DFT results

With r2SCAN with HSE06 band edges, we obtain for CaSi on InAlP2(110) (remark: this method failed a lab check: a barrier's change between two contacts on one III–V crystal; this method failed a lab check: a barrier's change between two nitrides or other such compounds on Si or Ge) an Ec − EF at the interface of 1.00 eV and an EF − Ev at the interface of 1.23 eV.
With r2SCAN with HSE06 band edges, we obtain for La on AlSb(110) (remark: this method failed a lab check: a barrier's change between two contacts on one III–V crystal; this method failed a lab check: a barrier's change between two nitrides or other such compounds on Si or Ge) an Ec − EF at the interface of 0.589 eV and an EF − Ev at the interface of 0.982 eV.
Calculations on fcc Au(111) on cubic CsPbF₃(100) with r2SCAN+rVV10 with HSE06 band edges (remark: this method failed a lab check: a barrier's change between two metals on one substrate) yield an Ec − EF at the interface of 2.59 eV and an EF − Ev at the interface of 0.171 eV.
With r2SCAN+rVV10 with HSE06 band edges, we obtain for tetragonal Ta₂Ni(110) on orthorhombic ThS₂(001) (remark: this method failed a lab check: a barrier's change between two metals on one substrate) an Ec − EF at the interface of -0.124 eV and an EF − Ev at the interface of 1.77 eV.
With r2SCAN+rVV10 with HSE06 band edges, we obtain for hexagonal NbN(101̄0) on orthorhombic KNbO₃(100), fit 2 (remark: this method failed a lab check: a barrier's change between two metals on one substrate) an Ec − EF at the interface of -0.0417 eV and an EF − Ev at the interface of 3.33 eV.
Calculations on tetragonal TiAl₃(112) on c-BN(110) with r2SCAN+rVV10 with HSE06 band edges (remark: this method failed a lab check: a barrier's change between two metals on one substrate) yield an Ec − EF at the interface of 2.82 eV and an EF − Ev at the interface of 2.98 eV.
Calculations on Cmcm V2B3(010) on P42/nmc HfO2(100) with r2SCAN+rVV10 with HSE06 band edges (remark: this method failed a lab check: a barrier's change between two metals on one substrate) yield an Ec − EF at the interface of 2.33 eV and an EF − Ev at the interface of 3.97 eV.
With r2SCAN+rVV10 with HSE06 band edges, we obtain for fcc Al(110) on cubic KBr(110), fit 3 (remark: this method failed a lab check: a barrier's change between two metals on one substrate) an Ec − EF at the interface of 1.94 eV and an EF − Ev at the interface of 3.58 eV.